Simulation summary

With r2SCANh, we obtain for La$_{4}$As$_{2}$O$_{9}$ [P1, No. 1] a static dielectric constant of 9.7.
With AMSET without the carriers' screening of phonons (r2SCAN's bands fitted to HSE06's, with spin-orbit coupling), we obtain for disodium metasilicate [Cmc2$_{1}$, No. 36] a mobility of holes at 600 K by AMSET of 0.0 cm²/(V s), a peak power factor with holes at 600 K by AMSET of 1.3 μW/(cm K²), a Seebeck coefficient with 10¹⁹ holes per cm³ at 600 K by AMSET of 608 μV/K, a peak figure of merit with holes at 600 K for an assumed lattice of 0.08, a mobility of holes at 600 K by AMSET along the second-best axis of 0.0 cm²/(V s) and a rate at which polar phonons scatter holes in the pure crystal at 600 K of 1153.8 per ps.
With phonons alone in r2SCAN, at 300 K, we obtain for ordered TiGe$_{0.5}$Si$_{1.5}$ [Amm2, No. 38] (spin-orbit: if heavy) a phonon-limited resistivity at 300 K of 18.78 μΩ cm and a mean free path of electrons at 300 K in r2SCAN, with any correction for spin-orbit coupling of 13.6 nm.
Calculations on a (112)-oriented surface of Cu$_{2}$MgGeTe$_{4}$ [I-42m, No. 121] with r2SCAN+rVV10 (remark: may be polar) yield a surface energy of 0.51 J/m².
Calculations on MgCdTeSe [R3m] with r2SCAN yield a volume of 30.8 Å³ per atom.
Calculations on the (11-23) surface of Li3BiS3 [R-3] with r2SCAN yield a surface energy of 0.34 J/m².
With r2SCAN, we obtain for Al$_{5}$C$_{3}$N [P6$_{3}$/mmc, No. 194] a formation energy of -0.49 eV per atom.
Calculations on Sr$_{6}$CdZr(BO$_{3}$)$_{6}$ [R-3, No. 148] with DD-RSH-CAM with spin-orbit coupling yield a theoretical excess of the least direct gap over the band gap by DD-RSH-CAM of 0.08 eV.
Calculations on a (111)-oriented surface of Li$_{2}$La$_{2}$Si$_{3}$ [Cmcm, No. 63] with r2SCAN yield a work function of 2.80 eV.
With Boltzmann equation in r2SCAN+rVV10, we obtain for silicon monotelluride [Cmc2$_{1}$, No. 36] a share of the lattice thermal conductivity that is tunnelling between modes at 300 K by the Boltzmann equation in r2SCAN of 0.00 %, a ratio of the lattice thermal conductivity in r2SCAN with dispersion forces at 300 K in the best direction to that in the worst of 8.8, a lattice thermal conductivity in its worst direction at 300 K by the Boltzmann equation in r2SCAN of 1.58 W/(m K), a mean width of the phonons, as a share of their frequency, in r2SCAN with dispersion forces at 300 K of 0.8 % and a mean lattice thermal conductivity at 300 K by the Boltzmann equation in r2SCAN of 9.58 W/(m K).
Calculations on a (010)-oriented surface of Zr$_{3}$SiC [Cmcm, No. 63] with r2SCAN yield a surface energy of 1.97 J/m².
Calculations on NdCu3Fe4O12 [Im-3, #204] with PBEsol+U, on the structure from r2SCAN+U, of the electrons alone, at long wavelengths yield a birefringence of 0.000 and a refractive index of 3.842.
With r2SCAN, we obtain for yttrium palladium borocarbide [I4/mmm, No. 139] a magnetic moment of 0.00 μB per atom.
Calculations on Y$_{3}$Zr$_{5}$O$_{3}$N$_{4}$ [R3m, No. 160] with r2SCAN yield a density of 6.66 g/cm³, an energy above competing phases of 212 meV/atom, a cohesive energy of 6.72 eV/atom and a states at Fermi level of 0.36 per eV per atom.
With r2SCAN, we obtain for Cs$_{3}$Cd$_{7}$ [Cmmm, No. 65] a density of 5.32 g/cm³, an energy above competing phases of 28 meV/atom, a cohesive energy of 1.02 eV/atom and a states at Fermi level of 0.65 per eV per atom.
Calculations on LuYO$_{2}$(O$_{2}$) [P3m1, No. 156] with HSE06 yield an electronic permittivity of 3.51, a lowest optical vibration at Γ of 90 cm⁻¹ and a highest vibration at Γ, with the longitudinal shift of 985 cm⁻¹.